First-principles data

As2 Rh2 Sr1 (I4/mmm); PBEsol+DMFT; maximum long-time d-shell magnetic moment in the paramagnetic phase 0.087 μB; largest instantaneous d-shell moment m_inst 1.208 μB; quasiparticle mass renormalisation 1.088
Ni2 Si2 Ti1 (Fmmm); PBEsol+DMFT; maximum long-time d-shell magnetic moment in the paramagnetic phase 0.166 μB; largest instantaneous d-shell moment m_inst 1.634 μB; quasiparticle mass renormalisation 1.226
NbIr2Ga (I4/mmm); PBEsol+DMFT; maximum long-time d-shell magnetic moment in the paramagnetic phase 0.091 μB; largest instantaneous d-shell moment m_inst 1.652 μB; quasiparticle mass renormalisation 1.050
Ag1 Pd1 Pt1 Ta1 (I-4m2); PBEsol+DMFT; maximum long-time d-shell magnetic moment in the paramagnetic phase 0.007 μB; largest instantaneous d-shell moment m_inst 0.777 μB; quasiparticle mass renormalisation 1.005
Al1 Fe2 Mo1 N1 (P4/mmm); PBEsol+DMFT; maximum long-time d-shell magnetic moment in the paramagnetic phase 1.467 μB; largest instantaneous d-shell moment m_inst 2.144 μB; quasiparticle mass renormalisation 3.658
Au1 Ti1 Zn4 (P6/mmm); PBEsol+DMFT; maximum long-time d-shell magnetic moment in the paramagnetic phase 0.383 μB; largest instantaneous d-shell moment m_inst 1.828 μB; quasiparticle mass renormalisation 1.260
WC-type MoN (P-6m2); PBEsol+DMFT; maximum long-time d-shell magnetic moment in the paramagnetic phase 0.098 μB; largest instantaneous d-shell moment m_inst 1.699 μB; quasiparticle mass renormalisation 1.110
TiCoIrAl (Pmmm), on the lattice of TiCoNiAl; PBEsol+DMFT; maximum long-time d-shell magnetic moment in the paramagnetic phase 0.399 μB; largest instantaneous d-shell moment m_inst 1.571 μB; quasiparticle mass renormalisation 1.536